Calculated properties

A 2D sheet of Sb2SSeTe in No. 12 (N = 2 layers) was studied in rVV10 (remark: doubtful: the gap is so narrow that the bands may be inverted), where its mean electron effective mass equals 0.11 electron masses. Within HSE, a (10-10)-oriented surface of Ba2MgF6 in No. 164 (t_film = 5.0 Å) is found to have a theoretical band gap of 6.27 eV. A 2D sheet of CuAsF5 in No. 15 (1-layer) was studied in HLE16 (remark: not the ground state), where its electron affinity equals 10.38 eV. Within MACE-MPA-0 (machine-learned potential), the neutral Ir vacancy (site 3 of 3) in Ir3NiSi2 in No. 115 (pure-element reservoirs, 24-atom supercell) is found to have a formation energy of 1.76 eV. Within MACE-MPA-0 (machine-learned potential), a Co-on-Pd substitution in PdZn7 in No. 225 (1 in every 4 substituted) is found to have a substitution energy of 1.15 eV. A (110)-oriented surface of neptunium monotelluride in No. 221 (t_film = 7.8 Å) was studied in PET-OMat-S (machine-learned potential), where its surface energy equals 0.55 J/m². Na6CrFeSi2C2O14 in No. 6 was studied in HSE (remark: not the ground state), where its theoretical band gap equals 3.35 eV. Within LDA, Pd2NiAu in No. 166 is found to have a net magnetic moment of 0.30 μB per atom.